DFT results

r2SCAN+U+rVV10 run on FeTl₄Cl₆ (Cc) finished: hull distance = 61 meV/atom, ρ_calc = 5.79 g/cm^3, SOC-corrected formation energy = -1.066 eV per atom
DFT (r2SCAN) run on MgZr2Rh3 (P4/mmm) finished: ε_2^inter(3 eV) = 13, ε_2^inter(5 eV) = 12
r2SCAN shifted to the HSE06 gap run on leucophanite (BeCaNaSi₂O₆F) finished: refractive index along the a axis at 589 nm = 1.58, real part of the refractive index for E ∥ b at 589 nm = 1.59, index of refraction for c-polarized light (589 nm) = 1.59 [experiment: refractive index = 1.595 (leucophanite, at 589 nm, single listed value)]
DFT (r2SCAN) run on Ir₆WTi (P-6m2) finished: electronic density of states N(E_F) with SO coupling = 0.37 per eV per atom, SOC-corrected cohesive energy = 6.92 eV per atom
DFT (r2SCAN) run on AcMgTcO6 (P312) finished: nearest-neighbour bond length d(Tc–O) = 1.87 Å, nearest-neighbour bond length d(Mg–O) = 2.04 Å, nearest-neighbour bond length d(Ac–O) = 2.52 Å
DFT (r2SCAN) run on PtMn₂Ge (P4/mmm) finished: nearest-neighbour bond length d(Mn–Ge) = 2.73 Å, nearest-neighbour bond length d(Mn–Pt) = 2.73 Å
r2SCAN+rVV10 run on MgSrBaAs₂ (Cmc2₁) finished: average electron effective mass = 0.49 m₀
DFT (r2SCAN) run on NaCmMo₂O₈ (I-4) finished: average volume of sodium atoms by Bader partitioning = 8.3 Å³, mean Bader volume per curium atom = 16.5 Å³, average volume of molybdenum atoms by Bader partitioning = 9.8 Å³, average volume of oxygen atoms by Bader partitioning = 14.3 Å³
DFT (r2SCAN) run on Li3PS4 (Pmn21) finished: bulk/shear modulus ratio = 2.30, speed of sound (longitudinal) = 5.29 km/s, shear-wave speed c_s = 2.78 km/s, average acoustic velocity = 3.11 km/s, Debye characteristic temperature = 343 K, minimum lattice thermal conductivity κ_min = 0.83 W/m-K
DFT (r2SCAN) run on Ni₈Co (I4/mmm) finished: magnetic moment on the cobalt atom = 2.09 Bohr magnetons
r2SCAN+rVV10 run on CuY₆Te₂ (P-62m) finished: density of states at the Fermi energy = 0.78 per eV per atom
hybrid DFT (HSE06) run on Mn₂Se₂S (R-3m) finished: calculated E_g (one spin channel) = 2.11 eV
r2SCAN+rVV10 run on Bi3AlTe6 (Cmc21) finished: m_h* (∥ a) = 0.39 m₀, m_h* (∥ c) = 0.63 m₀, hole effective mass along [010] = 2.5 m₀
DFT (r2SCAN) run on Al₃Y₂ (Immm) finished: magnetic moment on the yttrium atom = 0.17 Bohr magnetons
DFT (r2SCAN) run on GaZn₄Sr₂Si₃ (P-4m2) finished: ε_2^inter(3 eV) = 24, ε_2^inter(5 eV) = 6.9
DFT (r2SCAN) run on Ag6SiF12 (R-3) finished: Ag 4d PDOS per atom integrated over occupied states = 9.7, barycentre of the filled part of the Ag 4d band referenced to the Fermi energy = -1.76 eV, Si 3p PDOS per atom integrated over occupied states = 0.6, barycentre of the filled part of the Si 3p band referenced to the Fermi energy = -6.84 eV, F 2p PDOS per atom integrated over occupied states = 5.7, barycentre of the filled part of the F 2p band referenced to the Fermi energy = -4.51 eV
DFT (r2SCAN) run on IrRuMn₂Ti₂Si₂ (P-4m2) finished: Ir 5d PDOS per atom integrated over occupied states = 8.0, barycentre of the filled part of the Ir 5d band referenced to the Fermi energy = -3.91 eV, Si 3p PDOS per atom integrated over occupied states = 3.0, barycentre of the filled part of the Si 3p band referenced to the Fermi energy = -4.39 eV
r2SCAN+U run on Re₂CrSr₄O₁₂ (R-3m) finished: average partial charge on strontium by Bader partitioning = 1.66 e, average partial charge on chromium by Bader partitioning = 1.91 e, average partial charge on rhenium by Bader partitioning = 2.94 e, average partial charge on oxygen by Bader partitioning = -1.20 e
DFT (r2SCAN) run on AgVTi₂ (P4/mmm) finished: density of states at the Fermi energy = 0.71 per eV per atom
DFT (r2SCAN) run on V₂Sr₃O₃S₄ (P6₃) finished: in-plane electron effective mass m*_ab = 12 m₀, conduction-band effective mass along c = 3.0 m₀
r2SCAN+U shifted to the HSE06 gap run on Mg5Ti13O30 (Cm) finished: principal refractive index at 589 nm (axis inclined 32° to c) = 1.92, real part of the refractive index for E ∥ b at 589 nm = 2.00, index of refraction at 26° to the a-axis for a wavelength of 589 nm = 2.10
DFT (r2SCAN) run on Al₂FeCr (Fm-3m) finished: Cr 3d PDOS at E_F (states/eV/Cr atom) = 0.24, Fe 3d PDOS at E_F (states/eV/Fe atom) = 1.07, Al 3p PDOS at E_F (states/eV/Al atom) = 0.15
DFT (r2SCAN) run on Ga₂PtTi (Cmcm) finished: interband ε_2 averaged over 800–2500 nm = 24
hybrid DFT (HSE06) run on PuAc₃K₄O₈ (R-3m) finished: calculated energy band gap = 2.4 eV
r2SCAN+rVV10 run on RbBi3S5 (Pnma) finished: occupied S 3p band center relative to the valence band maximum = -1.99 eV
DFT (r2SCAN) run on Ca3AuIn3Sn2 (P-62m) finished: reflectance (λ = 450 nm) = 53 %, reflectance (λ = 550 nm) = 63 %, reflectance (λ = 633 nm) = 63 %, reflectance (λ = 650 nm) = 63 %
r2SCAN+U run on ordered K₀.₅Na₀.₅CeBr₄ (P2/m) finished: average electron effective mass = 42.00 m₀
DFT (r2SCAN) run on Cu3Cr4Se8 (Imm2) finished: volume per atom = 20 Å3/atom
r2SCAN+U run on Cr₂MnBaO₈ (P-3m1) finished: J_s = 0.31 T
DFT (r2SCAN) run on ZnCuRhBa (R3m) finished: V_zz(Cu) = 7.23 ×10²¹ V/m², η_Q(Cu) = 0.00, magnitude of e²qQ/h at the Cu site = 38.4 MHz, highest pure quadrupole resonance frequency of copper = 19.2 MHz, V_zz(Zn) = 8.94 ×10²¹ V/m², η_Q(Zn) = 0.00
DFT (r2SCAN) run on Mg6PtAu (R-3m) finished: ε_2^inter(3 eV) = 6.8, ε_2^inter(5 eV) = 3.5
r2SCAN+U run on CaFeSiO₄·H₂O (Cc) finished: m_e* at 11° from [10−1] = 0.71 m₀, effective electron mass in the b direction = 0.72 m₀, m_e* at 14° from [101] = 0.79 m₀